Calculated properties

PBEsol on r2SCAN geometries predicts that the Co_{Os} defect in Os (P6₃/mmc) has a μ(Co) of 0.0 Bohr magnetons.
HSE06 on r2SCAN geometries predicts that cobalt diffusion by exchange with a vacancy in Ta₂C (P3̄m1) (substituting for Ta, as a complex with a vacant Ta site) (remark: a hybrid on so coarse a k-mesh is unreliable in a metal) has a magnetic moment of Co in the lowest-energy state of 2.02 Bohr magnetons.